ordered Mg₀.₂₅Zn₀.₇₅S (P4̄3m), Bi incorporated on the S sublattice, 1 in 16 by LAK => net spin magnetization integrated over the cell 1 μ_B, maximum local spin moment 0.523 μ_B
RbBe₂F₅ (rubidium beryllium fluoride) (C2), neutral Be-site vacancy, 32-atom cell by DFT-PBEsol (remark: doubtful) => theoretical largest gap near EF 5.460 eV
TaPt (P4/mmm), (101) surface, 13.8 Å film by MGGAC => DOS within ~0.2 eV of EF 0.653 states/eV per atom
LiO₄PZn (I4̄) by DFT-r2SCAN => ΔHf -2.37 eV atom⁻¹
tetragonal BFe₂, Sb incorporated on the Fe sublattice, 1 in 16 by DFT-HSE06 (remark: doubtful: the cell isn't fully relaxed) => DOS within ~0.4 eV of EF 0.278 states/eV per atom, spin polarization around the Fermi energy -36.61 %, net spin magnetization integrated over the cell 40.48 μ_B, maximum local spin moment 3.065 μ_B
full-Heusler GaRu₂V by AM05 => DOS within ~0.4 eV of EF 0.326 states/eV per atom
L12 Pt₃Sn, Pd incorporated on the Sn sublattice, 1 in 8 by vdW-DF3-opt2 => DOS within ~0.4 eV of EF 0.630 states/eV per atom
SrAl2Ge2O8 (P-3), (10-11) surface, 11.9 Å film by sX-LDA => theoretical minimum direct band gap 3.360 eV